With r2SCAN+rVV10, we obtain for amorphous Si₆₂B₃₀C₈ (mass density 2.505 g cm⁻³) (remark: a learned potential made the glass; this method failed its lab check; its conductivities tend to be low) a thermal conductivity (Allen-Feldman, 600 K) of 0.877 W/mK.

Calculations on amorphous Sb38Te46Se16 with r2SCAN+rVV10 (remark: a learned potential made the glass) yield a density of 5.684 g/cc, an elastic modulus of 19.088 GPa, an average CN of 2.633, a bond length averaged over all bonds of 2.833 Å and a formation energy of -0.049 eV atom⁻¹.

Calculations on amorphous Zr₅₅Cu₃₀Al₁₀Ni₅ with DFT-r2SCAN (remark: a learned potential made the glass) yield an electrical resistivity at 300 K from the Kubo-Greenwood formula of 175 μΩ-cm.

With r2SCAN+rVV10, we obtain for amorphous Ge₈Si₁₂Te₈₀ (remark: a learned potential made the glass; this method failed its lab check; its conductivities tend to be low) a thermal conductivity (Allen-Feldman, 600 K) of 0.119 W/mK.

With r2SCAN with HSE06's shift, we obtain for amorphous 85.1SiO₂·14.9B₂O₃ (remark: a learned potential made the glass) a calculated Tauc optical gap of 8.019 eV and a refractive index at 633 nm of 1.467.

Calculations on amorphous Si₀.₆₈Mg₀.₃₂O₀.₇₀₅N₀.₆₅ with r2SCAN+rVV10 (remark: a learned potential made the glass) yield an electronic dielectric constant εel of 3.24 and a static relative permittivity of 8.55.

Calculations on amorphous Ge₁₄Sb₅₂Te₉S₂₅ with r2SCAN with HSE06's shift (remark: a learned potential made the glass) yield a refractive index at 1550 nm of 4.782.

With DFT-r2SCAN, we obtain for amorphous 66SiO₂·34BaO (remark: a learned potential made the glass) a static relative permittivity of 8.328.